Computed values

ordered W0.5Mo0.5 (Cmmm, no. 65) was studied in PET-MAD-S 1.6 (machine-learned potential), where its average volume per atom equals 15.9 Å3/atom.